Computed values

Task: estimate the r2SCAN+U result for orthorhombic SmCrO3 (remark: 4f moments left out).
Answer: net spin moment 0.00 μB per atom